{"formula": "Np3AgRb2S8", "sg": "P1, no. 1", "xc": "r²SCAN+rVV10", "field gradient Vzz (Ag) [×10²¹ V/m²]": 2.98, "field gradient's asymmetry (Ag)": 0.99}
{"formula": "GaNbIr2", "sg": "P4/mmm, no. 123", "xc": "r2SCAN meta-GGA", "states at the Fermi level per eV per atom of its element (Ir 5d)": 0.30, "states at the Fermi level per eV per atom of its element (Nb 4d)": 0.76, "states at the Fermi level per eV per atom of its element (Ga 4s)": 0.010, "states at the Fermi level per eV per atom of its element (Ga 4p)": 0.096}
{"formula": "Be2LiNa2H7", "sg": "P-421m, no. 113", "xc": "r2SCAN meta-GGA", "shear modulus [GPa]": 18.1, "Young's modulus [GPa]": 44.6, "Poisson ratio": 0.23, "density [g/cm³]": 1.07, "hydrostatic bulk modulus [GPa]": 27.7, "universal anisotropy index": 0.17}
{"formula": "C12H5Cl2F4Hg2NO2", "sg": "P21, no. 4", "xc": "r²SCAN+rVV10", "formation energy [eV/atom]": -0.34}